Calculated properties

Within DFT-LDA, zirconium replacing aluminum (4-fold site) in θ-aluminum oxide (1-in-12 replacement) is found to have a substitution energy E_sub of 2.55 eV.
Within PBE+D3, an ultrathin sheet of indium monosulfide (InS) (space group P63/mmc) (3L) is found to have an ionization energy of 5.83 eV.
Within HSE06@PBE, GaAlAs2 (100) (space group Pmn21) (10.1 Å thick film) is found to have a calculated VBM–CBM gap of 1.44 eV.
A neutral missing zirconium atom in t-zirconium dioxide (supercell of 24 atoms, under oxygen-rich conditions) was studied in DFT (PBEsol), where its formation enthalpy equals 6.09 eV.
Within DFT (PBEsol), a (110)-oriented film of TaNbC2 (thickness ≈ 11 Å, indexed as {100} in the underlying cubic cell) is found to have a N(E) within ~0.2 eV of EF of 0.352 states/eV per atom.
Within DFT-LDA, K3LiNb4O12 (space group R3m) (remark: doubtful: it includes the strain energy of another functional's geometry) is found to have an energy of mixing ΔE_mix (reference states: LiNbO3 and KNbO3, both in space group R3c) of 33.75 meV per atom.
zircon-type yttrium orthovanadate (110) (5.0 Å thick film) was studied in DFT (PBEsol), where its E_vac − E_CBM equals 4.45 eV.
Within DFT (PBE), phi-AgIn2 (101) (8.9 Å thick film) is found to have an average nearest-neighbor distance ⟨dNN⟩ of 2.915 Å, a distance between the top and bottom atomic planes of the slab of 7.577 Å and a minimum nearest-neighbour distance of 2.854 Å.